crystal & space group & case & method & remark & result \\
\hline
orthorhombic Ti$_2$CN & Pmm2, #25 & +0.8% uniaxial strain along [010] & PBE & - & near-Fermi-level density of states (DOS, window half-width ≈ 0.2 eV) 0.739 states/eV per atom; average Fermi velocity 2.275 10⁵ m/s; strain energy 0.843 meV atom⁻¹; σ (uniaxial, tension positive) 2.986 GPa \\
Zr6AlSiC4 & P-6m2 & - & TPSS & doubtful: it includes the strain energy of another functional's geometry & ΔH$_f$ -0.9 eV atom⁻¹ \\
rhombohedral HgSbSe$_2$ & R$\bar{3}$m, #166 & - & PBE & - & crystal density 7.517 g/cc; average nearest-neighbor distance ⟨d$_{NN}$⟩ 2.953 Å; cell length a 4.186 Å; unit-cell parameter c 20.97 Å; avg. NN distance at the Se site (6 neighbors) 2.984 Å \\
CuAu-ordered GaAlAs$_2$ & - & - & PBEsol & doubtful: it includes the strain energy of another functional's geometry & total energy with respect to the Cm structure -6.98 meV atom⁻¹ \\
orthorhombic RuCuAl$_4$ & Cmmm, #65 & - & LAK & doubtful: it includes the strain energy of another functional's geometry & ΔH$_f$ -0.4 eV atom⁻¹ \\
InGaZnO4 & R3m & +2.4% biaxial strain in the (0001) plane, other dimensions held & PBE & - & avg. in-plane stress (+ = tension) 7.410 GPa \\
CdNi2Cl6 & - & sheet & vdW-DF2 & - & max. atomic spin moment m$_s$ 1.483 Bohr magnetons \\
orthorhombic SnGe$_9$ & Imm2, #44 & - & PBEsol & - & cell length a 4.081 Å; unit cell dimension b 20.41 Å; unit-cell parameter c 5.770 Å; crystal density 5.338 g/cc; average nearest-neighbor distance ⟨d$_{NN}$⟩ 2.477 Å \\